Pb5Sn2Te7 [Immm, orthorhombic], ordered Immm structure with 43% unlike-atom pairs | DFT-PBEsol | E − E(Immm order, 48% unlike pairs) 0.048 meV atom⁻¹